{"formula": "Th4N2Sb2SO", "sg": "C222", "xc": "DFT (r2SCAN)", "mass density [g/cm^3]": 9.036, "average nearest-neighbour interatomic distance [Å]": 2.615, "lattice parameter a [Å]": 5.903, "b-axis lattice constant [Å]": 13.16, "unit cell dimension c [Å]": 5.904, "mean bond length between the Sb site and its 20 nearest neighbours [Å]": 3.817}
{"formula": "CoPdSe₃", "sg": "R3c", "xc": "DFT (r2SCAN)", "ΔE_f [eV atom⁻¹]": -0.26}
{"formula": "La₃Al₁₅Hf₅O₃₇", "sg": "Cc", "xc": "hybrid DFT (HSE06)", "remark": "doubtful: the cells may differ in a second way, such as a distortion that only some of them made, so their differences needn't come from the stated change", "computed lowest direct band-gap energy E_dir [eV]": 5.756}
{"formula": "Ti₃CrCN", "sg": "Amm2", "case": "magnetic moments in a 120° spiral", "xc": "DFT (PBEsol)", "magnetic moment [μ_B/atom]": 0.00}